{"formula": "gas-phase reaction AlMe3 + H2O → AlMe2(OH) + CH4", "xc": "transition-state theory on CCSD(T)//PBE0-D3(BJ)", "remark": "not checked against measurements; the reactants first form a complex; the barrier from the reactants' complex may be much higher", "log10 of the rate per molecule in s⁻¹ at a co-reactant partial pressure of 100 Pa and 200 °C": 3.2, "log10 of the rate per molecule in s⁻¹ at a co-reactant partial pressure of 100 Pa and 300 °C": 3.1, "log10 of the rate per molecule in s⁻¹ at a co-reactant partial pressure of 100 Pa and 400 °C": 3.1}
{"formula": "gas-phase reaction Al(NEt2)3 + NH3 → Al(NH2)(NEt2)2 + HNEt2", "xc": "transition-state theory on PBE0-D3(BJ)", "remark": "not checked against measurements; the saddle lies below the separated products; the reactants first form a complex; the barrier from the reactants' complex may be much higher", "log10 of the rate per molecule in s⁻¹ at a co-reactant partial pressure of 100 Pa and 200 °C": 5.6, "log10 of the rate per molecule in s⁻¹ at a co-reactant partial pressure of 100 Pa and 300 °C": 5.0, "log10 of the rate per molecule in s⁻¹ at a co-reactant partial pressure of 100 Pa and 400 °C": 4.5}
{"formula": "gas-phase reaction Rh(allyl)(C2H4)2 + NH3 → Rh(NH2)(C2H4)2 + propene", "xc": "transition-state theory on r2SCAN-D4//PBE0-D3(BJ)", "remark": "not checked against measurements; the saddle lies below the separated products; the barrier from the reactants' complex may be much higher", "log10 of the rate per molecule in s⁻¹ at a co-reactant partial pressure of 100 Pa and 200 °C": -5.2, "log10 of the rate per molecule in s⁻¹ at a co-reactant partial pressure of 100 Pa and 300 °C": -3.9, "log10 of the rate per molecule in s⁻¹ at a co-reactant partial pressure of 100 Pa and 400 °C": -3.0}
{"formula": "the gas-phase reaction Ta(NtBu)(NMe2)3 + H2O → Ta(NtBu)(NMe2)2(OH) + HNMe2", "xc": "transition-state theory on r2SCAN-D4//PBE0-D3(BJ)", "remark": "not checked against measurements; the reactants first form a complex; the barrier from the reactants' complex may be much higher", "log10 of the rate per molecule in s⁻¹ at a co-reactant partial pressure of 100 Pa and 200 °C": 3.9, "log10 of the rate per molecule in s⁻¹ at a co-reactant partial pressure of 100 Pa and 300 °C": 3.6, "log10 of the rate per molecule in s⁻¹ at a co-reactant partial pressure of 100 Pa and 400 °C": 3.4}
{"formula": "gas-phase reaction ZrCp(NMe2)3 + NH3 → ZrCp(NH2)(NMe2)2 + HNMe2", "xc": "transition-state theory on ωB97M(2)//PBE0-D3(BJ)", "remark": "not checked against measurements; the barrier from the reactants' complex may be much higher", "log10 of the rate per molecule in s⁻¹ at a co-reactant partial pressure of 100 Pa and 200 °C": -1.8, "log10 of the rate per molecule in s⁻¹ at a co-reactant partial pressure of 100 Pa and 300 °C": -1.1, "log10 of the rate per molecule in s⁻¹ at a co-reactant partial pressure of 100 Pa and 400 °C": -0.7}
{"formula": "gas-phase reaction Y(Me-amd)3 + H2O → Y(OH)(Me-amd)2 + HMe-amd", "case": "Me-amd: N,N'-dimethylacetamidinato", "xc": "transition-state theory on r2SCAN-D4//PBE0-D3(BJ)", "remark": "not checked against measurements; the saddle lies below the separated products; the reactants first form a complex; the barrier from the reactants' complex may be much higher", "log10 of the rate per molecule in s⁻¹ at a co-reactant partial pressure of 100 Pa and 400 °C": 6.7}
{"formula": "gas-phase reaction In(dmap) + H2O → In(OH) + Hdmap", "case": "dmap: 1-dimethylamino-2-propoxo", "xc": "transition-state theory on ωB97M-V//PBE0-D3(BJ)", "remark": "not checked against measurements; the saddle lies below the separated products; the reactants first form a complex; the barrier from the reactants' complex may be much higher", "log10 of the rate per molecule in s⁻¹ at a co-reactant partial pressure of 100 Pa and 200 °C": 4.2, "log10 of the rate per molecule in s⁻¹ at a co-reactant partial pressure of 100 Pa and 300 °C": 4.8, "log10 of the rate per molecule in s⁻¹ at a co-reactant partial pressure of 100 Pa and 400 °C": 4.8}
{"formula": "gas-phase reaction Co(iPr-amd)2 + H2 → CoH(iPr-amd) + HiPr-amd", "case": "iPr-amd: N,N'-diisopropylacetamidinato", "xc": "transition-state theory on ωB97M-V//PBE0-D3(BJ)", "remark": "not checked against measurements; the saddle lies below the separated products; oxidative addition wasn't searched", "log10 of the rate per molecule in s⁻¹ at a co-reactant partial pressure of 100 Pa and 200 °C": -5.1, "log10 of the rate per molecule in s⁻¹ at a co-reactant partial pressure of 100 Pa and 300 °C": -3.6, "log10 of the rate per molecule in s⁻¹ at a co-reactant partial pressure of 100 Pa and 400 °C": -2.6}